Calculated properties

With r²SCAN, we obtain for Pu2Cu7 (Cmcm) a density of 11.28 g/cm³, an energy above competing phases of 11 meV/atom, a cohesive energy of 3.82 eV/atom and a states at Fermi level of 0.75 per eV per atom.
With r²SCAN, we obtain for ThTa2O7 (C2/m) a density of 9.37 g/cm³, an energy above competing phases of -18 meV/atom and a cohesive energy of 7.61 eV/atom.
With r²SCAN, we obtain for KAsO3 (P212121) a density of 3.06 g/cm³, an energy above competing phases of 10 meV/atom and a cohesive energy of 4.11 eV/atom.
With r²SCAN, we obtain for Rh2In3 (P-3m1) a density of 9.53 g/cm³, an energy above competing phases of 18 meV/atom, a cohesive energy of 4.06 eV/atom and a states at Fermi level of 0.64 per eV per atom.
Calculations on barium pyroarsenate (P-1) with r²SCAN yield a density of 4.87 g/cm³, an energy above competing phases of -5 meV/atom and a cohesive energy of 4.98 eV/atom.
With r2SCAN+rVV10, we obtain for AgMgCdInTe4 (I-4) a density of 5.35 g/cm³, an energy above competing phases of 7 meV/atom and a cohesive energy of 2.91 eV/atom.
Calculations on V36C23Cl (Pmm2) (non-spin-polarized) with r²SCAN yield a density of 6.04 g/cm³, a cohesive energy of 6.30 eV/atom and a states at Fermi level of 0.459 per eV per atom.
Calculations on Zr2CuGe4 (Cmcm) with r2SCAN+rVV10 yield a density of 7.46 g/cm³, an energy above competing phases of -6 meV/atom, a cohesive energy of 5.21 eV/atom and a states at Fermi level of 0.27 per eV per atom.